Computed values

crystal	symmetry	system	functional	magnetic moment [Bohr magnetons per atom]
InMnO₃	#194	AFM, alternating (0001) planes	r2SCAN	0.0